Computed values

Compound  Symmetry  Method  Remark  Pugh's ductility index (B/G)  Longitudinal sound velocity [km s⁻¹]  Transverse acoustic velocity [km s⁻¹]  v_m [km s⁻¹]  θ_D [K]  Minimum lattice contribution to the thermal conductivity [W/(m K)]
La2AgGa  Fm-3m, No. 225  r2SCAN  metallic, and in good metals electrons carry most of the heat  2.88  3.39  1.65  1.85  183  0.41